With r²SCAN, we obtain for the (001) surface of RuCuO4 (P21/c) (10.3 Å film) a mean nearest-neighbor separation of 1.838 Å, a height difference between the highest and lowest nuclei in the film of 9.542 Å and a minimum atomic pair distance r<sub>min</sub> of 1.764 Å.

Calculations on a neutral Ge-on-Zn antisite (5-fold site) in Sr2PtZn3Ge4 (P-4m2) (30-atom cell) with r²SCAN+SOC yield a density of electronic states g(E) within roughly 0.4 eV on either side of the Fermi level of 0.295 states/eV per atom.